DFT results

Calculations on HfTa2C3 (P-3m1) with PBEsol yield a D(E) averaged from about 0.2 eV below to about 0.2 eV above E_F of 0.268 states/eV per atom.